DFT results

## surface obtained by adding 3.6 S atoms per nm² to bare Mo(110), recoil ejection of S from the surface, outermost S atom with 4 S-Mo bonds to the surface, recoil along the outward surface normal, 0.84 nm² cell, 0 K
r2SCAN molecular dynamics results
remark: not checked against measurements
est. post-escape outward K.E. of S (recoil energy 7.057 eV): 0.18 eV
est. post-escape outward K.E. of S (recoil energy 9.523 eV): 2.77 eV